Computed values

When W on Ga's site with added H near the interface of amorphous Al2O3 on β-Ga2O3(-201) (0.3 Å into β-Ga<sub>2</sub>O<sub>3</sub> from interface 1) is calculated with HSE (remark: one site in one model; the passivant doesn't stay bonded at the defect; this method missed its lab check), the 183W isotropic hyperfine interaction at the main spin-bearing atom, charge state +3 is 26.8 MHz.